Simulation summary

ωB97M-V/SMD//B3LYP-D4 run on Si–F hydrolysis of Si(OH)₃-F (aqueous, H₃PO₄-assisted), 3 further explicit waters, etchant at 1 mol/L, associative path (remark: this method missed its lab check) finished: electronic energy of the product complex relative to the isolated reactants = -23.8 kJ/mol
ωB97M-V/SMD//B3LYP-D4 run on cleavage of the Ga–As bond by HF in water for the Ga(OH)₂(H₂O)-AsH₂ cluster model of GaAs, 2 further explicit waters, etchant at 1 mol/L, a path on which the metal first binds the new group (remark: this method missed its lab check; includes the metal's uptake of water; the metal may hold too few waters) finished: electronic energy of the product complex relative to the isolated reactants = -62.0 kJ/mol
ωB97M-V/SMD//B3LYP-D4 run on scission of the Si-N bond of Si(NH₂)(OH)₂-NHSiH₃ (a Si3N4 model cluster) by H₂F₃⁻ in aqueous solution, 3 further explicit waters, etchant at 1 mol/L, associative path (remark: this method missed its lab check) finished: electronic energy of the product complex relative to the isolated reactants = -159.6 kJ/mol
ωB97M-V/SMD//B3LYP-D4 run on Si–Si bond rupture in aqueous medium with HF as the etching species (silicon represented by the cluster Si(OH)₃–SiH(SiH₃)₂), 3 further explicit waters, etchant at 1 mol/L, associative path (remark: this method missed its lab check) finished: electronic energy of the product complex relative to the isolated reactants = -157.4 kJ/mol